{"formula": "Sb-doped Si3Ge (P-4m2, 3.12% of Ge sites substituted, 3.8×10²⁰ cm⁻³)", "case": "ordered alloy supercell, periodic charge-neutral doping, pristine r2SCAN lattice constants, SOC not included", "xc": "TASK on r²SCAN geometries", "remark": "not checked against measurements", "band velocity relative to the undoped band's (corrected for the array's band folding, at the Fermi surface)": 1.01, "spectral weight kept by the unfolded band (at the Fermi surface) [%]": 96, "share of the band on Sb (at the Fermi surface) [%]": 4.2, "share of the band on the replaced atom before doping (at the Fermi surface) [%]": 1.3}
{"formula": "SiGe (F-43m) with 6.25% of the Si atoms replaced by Ga (1.5×10²¹ cm⁻³)", "case": "ordered alloy supercell, periodic charge-neutral doping, pristine r2SCAN lattice constants, SOC not included", "xc": "TASK on r²SCAN geometries", "remark": "not checked against measurements", "band velocity relative to the undoped band's (corrected for the array's band folding, at the Fermi surface)": 1, "spectral weight kept by the unfolded band (at the Fermi surface) [%]": 83, "share of the band on Ga (at the Fermi surface) [%]": 7.3, "share of the band on the replaced atom before doping (at the Fermi surface) [%]": 2.5}